WV₂S₂Se₄ in Cm, #8 / rVV10 (remark: without LO-TO splitting) / highest Γ-point phonon frequency: 373 cm^-1
CaAgCuSi₂ in I-4m2, #119, at 1.5 GPa / HISS (remark: without LO-TO splitting) / highest Γ-point phonon frequency: 466 cm^-1
chalcopyrite cadmium tin arsenide in I-42d, #122, -1.5% biaxial strain in the (100) plane, other dimensions held / GGA-PBEsol (remark: without LO-TO splitting) / highest Γ-point phonon frequency: 232 cm^-1
LaAlSn in P-6m2 / r²SCAN (remark: without LO-TO splitting) / highest Γ-point phonon frequency: 309 cm^-1
ordered MgSe₀.₅Te₀.₅ in P3m1, #156, at 6 GPa / GGA-PBEsol (remark: without LO-TO splitting) / highest Γ-point phonon frequency: 336 cm^-1
KNaTl2Cl4 in P2/m, on the lattice of KNaTl2Br4 / GGA-PBEsol (remark: without LO-TO splitting) / highest Γ-point phonon frequency: 141 cm^-1
Cd₂PbS₂Te in I-4m2, #119, on the lattice of Cd2HgS2Te / GGA-PBEsol (remark: without LO-TO splitting) / highest Γ-point phonon frequency: 283 cm^-1
Pd5In in Cmmm / GGA-PBEsol (remark: without LO-TO splitting) / highest Γ-point phonon frequency: 212 cm^-1
PbBrI in R-3m, at 2 GPa / r²SCAN+D3(BJ) (remark: without LO-TO splitting) / highest Γ-point phonon frequency: 148 cm^-1
Sc₃Li₂Zn in P4/mmm, #123 / HSE (remark: without LO-TO splitting) / highest Γ-point phonon frequency: 373 cm^-1
Zr2Au3In2 in R-3m / GGA-PBEsol (remark: without LO-TO splitting) / highest Γ-point phonon frequency: 166 cm^-1
Al3TiRh4 in P4/mmm / r²SCAN (remark: without LO-TO splitting) / highest Γ-point phonon frequency: 377 cm^-1
BeHF in I2₁2₁2₁, #24, -2% biaxial strain in the (100) plane / GGA-PBEsol (remark: without LO-TO splitting) / highest Γ-point phonon frequency: 2010 cm^-1
LaNi₂Ga in R-3m, #166 / HSE (remark: without LO-TO splitting) / highest Γ-point phonon frequency: 232 cm^-1
Au₆As₂O₆SeS in R3, #146 / MACE-MPA-0 (machine-learned potential) (remark: without LO-TO splitting) / highest Γ-point phonon frequency: 906 cm^-1
Sr2ScWS3O3 in Cm / r²SCAN (remark: without LO-TO splitting) / highest Γ-point phonon frequency: 748 cm^-1